compound & space group & theory & density [g/cm³] & average nearest-neighbor distance ⟨d$_{NN}$⟩ [angstrom] & unit-cell parameter a [angstrom] & cell length c [angstrom] & Ti-site bond length averaged over the 5 nearest neighbours [angstrom] \\
\hline
GeTiO$_{3}$ & P4mm & HSE06 & 4.370 & 1.896 & 3.722 & 4.623 & 1.912 \\